Computed values

When HfCuGa (space group P6₃/mmc) is calculated with r2SCAN+rVV10, the G is 83 GPa and the elastic modulus (E) is 209 GPa.
We ran r2SCAN+rVV10 on Ba₅Sb₄ (space group Cmce) and found that its G is 16 GPa and its elastic modulus (E) is 40 GPa.